{"compound": "monoclinic V3Se4", "space_group": "C2/m", "method": "PW91", "density of states within about 0.2 eV of the Fermi level [states/eV per atom]": 0.485, "spin polarisation near the Fermi level [%]": 14.17, "largest spin moment on one atom [μB]": 1.601}
{"compound": "cubic AgRu3", "space_group": "Pm-3m", "system": "using the Ru3Rh cell parameters", "method": "DFT-PBEsol", "density of states within about 0.2 eV of the Fermi level [states/eV per atom]": 1.448, "mean Fermi velocity [10⁵ m/s]": 3.539, "spin polarisation near the Fermi level [%]": 16.86, "largest spin moment on one atom [μB]": 0.412}
{"compound": "trigonal CuGe2TiO5", "space_group": "P3m1", "method": "r²SCAN+rVV10", "remark": "doubtful", "density of states within about 0.2 eV of the Fermi level [states/eV per atom]": 0.209}
{"compound": "cubic Zr3TiC4", "space_group": "Pm-3m", "system": "using the HfZr3C4 cell parameters", "method": "optB88-vdW", "remark": "doubtful", "density of states within about 0.2 eV of the Fermi level [states/eV per atom]": 0.142}
{"compound": "orthorhombic CrB", "system": "+1.6% biaxial (001) strain at constant perpendicular cell length", "method": "DFT-PBEsol", "density of states within about 0.2 eV of the Fermi level [states/eV per atom]": 0.710, "mean Fermi velocity [10⁵ m/s]": 3.247, "energy relative to the unstrained cell [meV/atom]": 9.600, "mean in-plane stress, positive in tension [GPa]": 11.46}
{"compound": "SnCuO2", "space_group": "P4/nmm", "method": "DFT (LDA)", "density of states within about 0.2 eV of the Fermi level [states/eV per atom]": 0.364}
{"compound": "Nb2Se3Te", "system": "atomically thin sheet, +2% in-plane biaxial strain", "method": "DFT (LDA)", "density of states within about 0.2 eV of the Fermi level [states/eV per atom]": 0.850}
{"compound": "monoclinic TiNbGe2Si2", "space_group": "C2", "system": "-1% strain applied along the [100] axis", "method": "DFT-PBEsol", "density of states within about 0.2 eV of the Fermi level [states/eV per atom]": 0.274, "energy relative to the unstrained cell [meV/atom]": 1.468, "uniaxial stress, positive in tension [GPa]": -3.129}
{"compound": "hexagonal Cr4GaAlC2", "space_group": "P-6m2", "system": "biaxially strained by +1% in the (0001) plane", "method": "WC", "density of states within about 0.2 eV of the Fermi level [states/eV per atom]": 0.880}
{"compound": "hexagonal PtAg", "space_group": "P-6m2", "system": "+0.75% strain applied along the [0001] axis", "method": "AM05", "density of states within about 0.2 eV of the Fermi level [states/eV per atom]": 0.387, "mean Fermi velocity [10⁵ m/s]": 8.753, "energy relative to the unstrained cell [meV/atom]": 0.595, "uniaxial stress, positive in tension [GPa]": 1.719}
{"compound": "orthorhombic NbWO4", "space_group": "Cmmm", "method": "DFT-r2SCAN", "remark": "doubtful: the average over energy may be far from the value at the Fermi level itself, and can even change the other way", "density of states within about 0.2 eV of the Fermi level [states/eV per atom]": 0.488}
{"compound": "Hf2S2SeTe", "space_group": "P3m1", "system": "+2.4% biaxial strain in the (0001) plane", "method": "PBE+D3(BJ)", "remark": "doubtful", "density of states within about 0.2 eV of the Fermi level [states/eV per atom]": 0.273}
{"compound": "monoclinic In2Ga2SbBi3", "space_group": "Pm", "system": "biaxially strained by -3.6% in the (001) plane", "method": "WC", "remark": "doubtful", "density of states within about 0.2 eV of the Fermi level [states/eV per atom]": 0.365}
{"compound": "orthorhombic HfTiN2", "space_group": "Pmmn", "system": "biaxially strained by +1.5% in the (001) plane", "method": "DFT-PBEsol", "density of states within about 0.2 eV of the Fermi level [states/eV per atom]": 0.372, "energy relative to the unstrained cell [meV/atom]": 7.898, "mean in-plane stress, positive in tension [GPa]": 8.098}
{"compound": "tetragonal RuNiAl2", "space_group": "P4/mmm", "system": "+1.6% biaxial (001) strain at constant perpendicular cell length", "method": "PBEsol+SOC", "density of states within about 0.2 eV of the Fermi level [states/eV per atom]": 0.354, "mean Fermi velocity [10⁵ m/s]": 5.196}
{"compound": "trigonal SrZn2Sb2", "space_group": "P-3m1", "system": "at 4 GPa", "method": "DFT-PBEsol", "remark": "doubtful", "density of states within about 0.2 eV of the Fermi level [states/eV per atom]": 0.047}
{"compound": "Ac3Si", "space_group": "P63/mmc", "method": "AM05", "density of states within about 0.2 eV of the Fermi level [states/eV per atom]": 1.059}
{"compound": "Si2CGe", "space_group": "P3m1", "system": "+1% biaxial strain in the (10-10) plane", "method": "DFT (LDA)", "density of states within about 0.2 eV of the Fermi level [states/eV per atom]": 0.247, "energy relative to the unstrained cell [meV/atom]": 2.166, "mean in-plane stress, positive in tension [GPa]": 2.352}
{"compound": "NiAs-type MoN", "space_group": "P63/mmc", "system": "+3% strain applied along the [1-100] axis", "method": "PW91", "density of states within about 0.2 eV of the Fermi level [states/eV per atom]": 0.491, "mean Fermi velocity [10⁵ m/s]": 6.572}
{"compound": "trigonal TaSi4C5", "space_group": "P3m1", "system": "biaxially strained by -0.75% in the (0001) plane", "method": "r²SCAN+rVV10", "density of states within about 0.2 eV of the Fermi level [states/eV per atom]": 0.265}
{"compound": "trigonal Ga3N2Sb", "space_group": "P3m1", "system": "biaxially strained by +1.5% in the (0001) plane", "method": "MS2", "remark": "doubtful: the k-mesh, or the interpolation on it, may be too coarse", "density of states within about 0.2 eV of the Fermi level [states/eV per atom]": 0.184}
{"compound": "orthorhombic PdCuAuSn", "space_group": "Pmm2", "system": "biaxially strained by -1.2% in the (100) plane", "method": "DFT-PBE", "density of states within about 0.2 eV of the Fermi level [states/eV per atom]": 0.362, "energy relative to the unstrained cell [meV/atom]": 2.252, "mean in-plane stress, positive in tension [GPa]": -1.886}
{"compound": "orthorhombic Pb2TiNbO6", "space_group": "Pmm2", "method": "r²SCAN+rVV10", "density of states within about 0.2 eV of the Fermi level [states/eV per atom]": 0.249}
{"compound": "orthorhombic Ti2GaAl", "space_group": "Pmmm", "method": "DFT-PBE", "density of states within about 0.2 eV of the Fermi level [states/eV per atom]": 0.838, "shear modulus (Hill average) [GPa]": 70.07, "Young's modulus (Hill average) [GPa]": 175.3}
{"compound": "tetragonal HfMoN2", "space_group": "P4/mmm", "system": "using the TiMoN2 cell parameters", "method": "DFT-PBEsol", "density of states within about 0.2 eV of the Fermi level [states/eV per atom]": 0.556, "mean Fermi velocity [10⁵ m/s]": 5.558}
{"compound": "Bh CoPt", "method": "DFT (LDA)", "density of states within about 0.2 eV of the Fermi level [states/eV per atom]": 1.023, "mean Fermi velocity [10⁵ m/s]": 3.639, "spin polarisation near the Fermi level [%]": -63.32, "largest spin moment on one atom [μB]": 1.820, "experimental value": "CoPt (CuAuI type, P4/mmm): ordered moment = 1.6 μB (for Co, atomically ordered)"}
{"compound": "tetragonal Ti4CN", "space_group": "I-4m2", "system": "+2% strain along the [100] axis, no transverse cell relaxation", "method": "DFT (LDA)", "density of states within about 0.2 eV of the Fermi level [states/eV per atom]": 0.539, "energy relative to the unstrained cell [meV/atom]": 6.439, "uniaxial stress, positive in tension [GPa]": 7.907}
{"compound": "rhombohedral Zr2Ti3N5", "space_group": "R-3m", "method": "DFT (LDA)", "density of states within about 0.2 eV of the Fermi level [states/eV per atom]": 0.388}
{"compound": "SrPbRu2O6", "space_group": "I-42m", "system": "+1% biaxial strain in the (110) plane, other dimensions held", "method": "DFT-PBEsol", "density of states within about 0.2 eV of the Fermi level [states/eV per atom]": 0.531, "spin polarisation near the Fermi level [%]": -24.17, "largest spin moment on one atom [μB]": 0.858, "energy relative to the unstrained cell [meV/atom]": 2.974, "mean in-plane stress, positive in tension [GPa]": 4.213}
{"compound": "monoclinic Pd2Ni2SiGe3", "space_group": "Pm", "system": "biaxially strained by +2.4% in the (001) plane", "method": "DFT-PBEsol", "density of states within about 0.2 eV of the Fermi level [states/eV per atom]": 0.280, "energy relative to the unstrained cell [meV/atom]": 9.085, "mean in-plane stress, positive in tension [GPa]": 3.912}
{"compound": "TaNi2", "space_group": "I4/mmm", "system": "+2.25% biaxial strain in the (100) plane", "method": "PW91", "density of states within about 0.2 eV of the Fermi level [states/eV per atom]": 0.491, "mean Fermi velocity [10⁵ m/s]": 3.833}
{"compound": "Zr4ZnGeC2", "space_group": "P-6m2", "method": "PW91", "density of states within about 0.2 eV of the Fermi level [states/eV per atom]": 0.563}